First-principles data

Within PBE+D3(BJ), the (11-20) facet of Al2 As5 Ga1 In2 in R3m (t_film = 4.1 Å) is found to have an E_vac − E_VBM of 5.3 eV.